α-cristobalite SiO2(101) with 4.9 single silanols per nm², band of the Si-O stretch of OH bonded to Si (mixed with the motion of the slab's own bonds; one mode per cell) at the reacting site before the step O-HfCl3* + H2 → O-HfHCl2* + HCl (earlier: HfCl4 binds at O-H and loses Cl as HCl), 1.6 nm² cell
functional: GGA-PBEsol
mean length of the stretching bonds: 1.643 Å

amorphous InGaZnO$_4$ surface carrying 6.9 × 10¹⁴ OH/cm², band of the Ga-C stretch of CH3 bonded to Ga (one mode per cell) at the reacting site after the step O-GaMe2* + H2O → O-GaMe(OH)* + CH4 (earlier: GaMe3 binds at O-H and loses Me as CH4), slab model with a cell area of 1.2 nm²
functional: r2SCAN+rVV10
remark: one small patch, and a learned potential made the glass; the product may have lower forms
mean length of the stretching bonds: 1.935 Å
Cartesian force constant between the bond's two atoms (along the bond): 13.2 eV/Å²

hydroxylated ($\bar{1}$11) surface of monoclinic HfO$_2$ with 2.3 terminal OH/nm² and 2.3 bridging OH/nm², band of the antisymmetric Hf-O stretch of O bonded to three Hf and Mo (mixed with the Hf-O stretch of O bonded to Hf and Mo; Mo-O stretch of O bonded to three Hf and Mo; one mode per cell) at the reacting site before the step O-MoO2Cl* + H2O → O-MoO2(OH)* + HCl (earlier: MoO2Cl2 binds at O-H and loses Cl as HCl), slab model with a cell area of 1.3 nm²
functional: rev-vdW-DF2
mean length of the stretching bonds: 2.170 Å

uncovered (110) face of molybdenum, band of the antisymmetric W-F stretch of F bonded to Mo and W (the lower in wavenumber of 2 such; one mode per cell) at the reacting site before the step WF4* → WF3* + F* (earlier: WF6 dissociates at its bond to F, then the fragment gives F to the face), slab model with a cell area of 1.1 nm²
functional: r2SCAN+rVV10
mean length of the stretching bonds: 1.981 Å
Cartesian force constant between the bond's two atoms (along the bond): 13.5 eV/Å²